First-principles data

HfSiO4 (I41/amd), F on O's site next to a vacancy of Hf, charge -1, C1 symmetry, atom: the defect's F, with 1 Si and 1 Hf as neighbours
functional: DFT (r2SCAN)
single-atom (Einstein) wavenumber (stiffest axis, with all other atoms held): 670 cm-1
single-atom (Einstein) wavenumber (middle axis, with all other atoms held): 291 cm-1
single-atom (Einstein) wavenumber (softest axis, with all other atoms held): 227 cm-1